Calculated properties

Ba3SrIn4N4 [I4mm] by PET-OMAD-S (machine-learned potential) → bulk modulus K 53 GPa
Sc2Se3 [R-3c] by DFT-PBEsol → volume per atom 23.5 Å3/atom
LaAgCuZn3 [P-6m2] by DFT-r2SCAN → ρ0 × λ (∥ c) 11.96 10⁻¹⁶ Ω m²
RhIn2 [Fm-3m] by BEEF-vdW → lowest Γ-point phonon frequency excluding acoustic modes (imaginary reported as negative) 131.2 1/cm
Ta4AuC2As [P-6m2] by SCAN → N(E) within ~0.2 eV of EF 0.282 states/eV per atom
Ba2ScAsO6 [Fm-3m] by SOGGA → electron effective mass m* 0.57 mₑ
PbCdSn2Te4 [P2/m], uniaxial strain ε = -0.8% along [001] by PET-OMat-S (machine-learned potential) (remark: without LO-TO splitting) → highest optical phonon frequency at Γ 110 1/cm
CdSiP2 [I-42d] by DFT-r2SCAN → a-axis length 5.694 Å, lattice constant c 10.48 Å, crystal density 3.956 g/cm3, mean nearest-neighbour (NN) spacing 2.334 Å, shortest P–neighbor distance in the first coordination shell 2.256 Å, longest P–neighbour distance in the first coordination sphere 2.567 Å; vs observed: a = 5.678, c = 10.423 Å (tetragonal), density 4 g/cm³ (chalcopyrite)